* Ti5Ge3 in P63/mcm, No. 193, W_Ti (8-fold site), substitution level 1/20: r2SCAN+SOC (remark: doubtful: it includes the strain energy of another functional's geometry) substitution energy E_sub 1.15 eV
* ordered YP0.8Sb0.2 in R-3m, No. 166, C_P (site 1 of 2), substitution level 1/12: r2SCAN substitution energy E_sub 3.61 eV
* Al3N2P in I-4m2, Ge substituting for P, 1 in 9: r2SCAN substitution energy E_sub 2.52 eV
* Nb3B4 in C2/m, Ta substituting for Nb (7-fold site), 1 in 15: HSE06 substitution energy E_sub 0.00 eV
* ordered In0.5Al0.5P0.5As0.5 in I212121, No. 24, Cd_Al, substitution level 1/8: PBEsol substitution energy E_sub 1.58 eV
* Y4SnPTe2 in P2/m, I substituting for Te (site 1 of 2), 1 in 8: r2SCAN substitution energy E_sub 0.74 eV
* 4H-Ge, Te_Ge (site 2 of 2), substitution level 1/72: LDA (remark: doubtful: it includes the strain energy of another functional's geometry) substitution energy E_sub 1.22 eV
* 2H-MoS2, Co_Mo, substitution level 1/8: rVV10 (remark: doubtful) substitution energy E_sub 3.57 eV
* Sr3TaGa2O9 in P-3m1, No. 164, Ge_Ga, substitution level 1/4: LDA (remark: doubtful: it includes the strain energy of another functional's geometry) substitution energy E_sub -1.26 eV
* Bi2Si3O9 in P63/m, No. 176, Na_Bi, substitution level 1/4: r2SCAN substitution energy E_sub 2.50 eV
* Cs2VCl4Br2 in I4/mmm, No. 139, Ba_Cs, substitution level 1/8: MACE-MPA-0 (machine-learned potential) substitution energy E_sub -2.61 eV
* ordered Cd0.5Hg0.5Se0.25Te0.75 in Pm, No. 6, Mn_Cd (next to 1 Se and 3 Te), substitution level 1/8: GAM (remark: doubtful: it includes the strain energy of another functional's geometry) substitution energy E_sub 0.01 eV